Calculated properties

We ran LAK on GeSi2O6 (space group C2) (-2.4% biaxial strain in the (001) plane) and found that its calculated lowest direct bandgap is 5.753 eV.
When hafnium zirconium selenide (HfZrSe₄) (space group P4̄m2) (under an applied pressure of 2 GPa) is calculated with WC, the calculated lowest direct bandgap is 0.330 eV.
When strontium zirconium hafnium oxide (Sr₂ZrHfO₆) (space group Fm3̄m) is calculated with PBEsol, the calculated lowest direct bandgap is 3.495 eV.
We ran PBEsol on Sr2ZrPbO6 (space group Amm2) and found that its calculated lowest direct bandgap is 1.032 eV.